First-principles data

Crystal; Method; Remark; Edge-diffusion jump rate per path along the base of the step at 25 °C [s⁻¹]; Edge-diffusion jump rate per path along the base of the step at 100 °C [s⁻¹]; Edge-diffusion jump rate per path along the base of the step at 250 °C [s⁻¹]; Edge-diffusion jump rate per path along the base of the step at 400 °C [s⁻¹]
single Co adatom at a triangular-microfacet step edge (B step) on the (0001) face of Os; transition-state theory on PBEsol with r2SCAN+rVV10's prefactor; the same calculation in r2SCAN+rVV10 missed its lab check on barriers; 820; 65000; 9.5e+06; 1.5e+08